First-principles data

| crystal | space group | theory | result |
|---|---|---|---|
| Hf2Ti2Nb2Mo3 | I4/mmm | PBE | density 9.56 g cm⁻³; decomposition energy (negative if stable) 40 meV/atom; cohesive energy E_c 6.30 eV atom⁻¹; Fermi-level density of states 1.19 per eV per atom |
| K4CrAgAs3 | P21/m | r2SCAN | density 3.23 g cm⁻³; cohesive energy E_c 2.51 eV atom⁻¹ |